First-principles data

optB86b-vdW run on TiMoN₂ (P3̄m1) finished: calculated VBM–CBM gap = 0.0 eV
rVV10 run on C8H9NSe (P-1), +0.75% biaxial strain in the (001) plane finished: electron effective mass = 1.38 m0